Calculated properties

formula	symmetry	system	theory	remark	result	observed
Mo2TaW	-	(010)-cut slab, about 9 Å thick (on the ordered crystal's own axes), with Ru for the outermost Mo	rMS-RPBEl	-	work function 4.45 eV	-
rock-salt GaN	Fm-3m, no. 225	Ru atom occupying a Ga lattice site (Ru(Ga)), 1 in 16	GGA-PBEsol	-	substitution energy 2.16 eV	-
CeGe2Rh2	I4/mmm, no. 139	(100) facet, 8.2 Å film	LDA+SOC	doubtful: it includes the strain energy of another functional's geometry	surface energy 1.79 J/m2	-
CuMg3Sr	P21/m, no. 11	-	r²SCAN	-	energy of formation -0.03 eV/atom	-
BiF6Ru	R-3, no. 148	Sn atom occupying a Ru lattice site (Sn(Ru)), 1 in 4	GGA-PBEsol	-	substitution energy -2.97 eV	-
alpha-quartz GeO2	P3121, no. 152	vanadium atom occupying a Ge lattice site, 1 in 9	r²SCAN	doubtful	calculated widest gap near the Fermi level 3.057 eV	undoped GeO2 (hexagonal, quartz type, P3121): band gap 6.6 eV
FePt2Ni	P4mm	Al substituting for Fe, 1 in 8	PBEsol+DMFT	-	largest lasting moment of a d shell in the paramagnet 2.638 μB; largest instantaneous moment of a d shell 2.840 μB	-
F4Tl2Zn	I4/mmm, no. 139	-	r2SCAN+SOC	-	energy of formation -2.16 eV/atom	-
IrKSe2	R-3m, no. 166	(11-20) facet, 11.6 Å film	r²SCAN	-	ionization energy 3.65 eV	-
Ta2W5	R-3m, no. 166	Mo atom occupying a W lattice site (Mo(W)) (next to 4 Ta and 4 W), 1 in 20	HSE	-	substitution energy -0.15 eV	-
AgScZn2	Fm-3m, no. 225	(110) facet, 18.0 Å film	OFR2	-	density of states within about 0.2 eV of the Fermi level 0.393 states/eV per atom	-
CaFeNP	P4/nmm, no. 129	-	v2-sregTM	-	calculated band gap 0.00 eV	-
keithconnite (Pd20Te7)	-	Se atom occupying a Te lattice site (Se(Te)) (12-fold site), 1 in 14	SCAN+rVV10	doubtful: it includes the strain energy of another functional's geometry	substitution energy 0.93 eV	-
CGa6Ti10	P-31m, no. 162	-	r²SCAN	-	energy of formation -0.60 eV/atom	-
lithium niobate-type MgO3Ti	-	Ta atom occupying a Ti lattice site (Ta(Ti)), 1 in 8	DD-r2SCANH	-	calculated gap between filled and empty levels 0.000 eV; net spin moment of the cell 1 μB; largest spin moment on one atom 0.245 μB	-
O5SbTa	Pmc21, no. 26	-	GGA-PBEsol	-	bulk modulus 176 GPa	-
Cl2Rb	P-1, no. 2	-	GGA-PBEsol	-	volume 34.7 Å³/atom	-
Ag2AuGaF6	C2/m	(010) surface, 8.5 Å film	WC	-	electron affinity 4.90 eV	-
Hg2MgTe3	Cmc21, no. 36	(100) facet, 13.7 Å film	HSE	-	calculated smallest direct gap 1.796 eV	-
BaCaGe	Pnma, no. 62	Bi atom occupying a Ca lattice site (Bi(Ca)), 1 in 8	GGA-PBEsol	-	substitution energy 0.44 eV	-
CrB-type SrGe	Cmcm	Ba substituting for Sr, 1 in 16	GGA-PBEsol	-	density of states within about 0.4 eV of the Fermi level 0.414 states/eV per atom	-
V5W11	P4/mmm	-	r2SCAN+SOC	-	density of states within about 0.4 eV of the Fermi level 0.496 states/eV per atom	-
N2TiW	P3m1, no. 156	(11-20) facet, 7.6 Å film	HSEsol	doubtful: it includes the strain energy of another functional's geometry	surface energy 1.32 J/m2	-
BiGePd	C2/m, no. 12	-	GGA-PBEsol	-	calculated band gap 0.00 eV	-
Pb5S4Se	I4/m, no. 87	-	PET-MAD-S 1.6 (machine-learned potential)	-	lowest optical phonon at the zone centre (negative if imaginary) 32.58 cm⁻¹	-
Sr2MgIn3Al4	P-4m2	Cd substituting for Al (site 1 of 3), 1 in 16	r²SCAN	-	lattice constant a 4.602 Å; lattice constant c 11.89 Å; mean distance from the doped site to its 4 nearest neighbours 2.860 Å; change in volume per atom 0.547 %	-
Al2ScSi	I-4m2, no. 119	Pb atom occupying a Si lattice site (Pb(Si)), 20% Pb	r²SCAN	-	lattice constant a 3.939 Å; lattice constant c 8.838 Å; mean distance from the doped site to its 12 nearest neighbours 2.998 Å; change in volume per atom 4.667 %	-
InNi2Sn2	-	(100)-cut slab, about 9 Å thick ({100} on the underlying tetragonal axes), with Si for the outermost Sn	r²SCAN	-	work function 4.67 eV	-
Cd4HgSeTe4	Cm, no. 8	(010) facet, 4.5 Å film	HISS	-	electron affinity 3.27 eV	-
CoF6Pt	R-3, no. 148	Ni atom occupying a Co lattice site (Ni(Co)), 1 in 4	GGA-PBEsol	-	net spin moment of the cell 11 μB; largest spin moment on one atom 2.588 μB	-
AuCa3Ge2Sn3	P-62m, no. 189	-	HSE	doubtful: it includes the strain energy of another functional's geometry	energy of formation -0.52 eV/atom	-
Al2PtRh	P4/mmm, no. 123	-	r²SCAN	-	bulk modulus 213 GPa	-